Computed values

Pd6AsS in C2, No. 5 by HSE → volume per atom 15.1 Å³/atom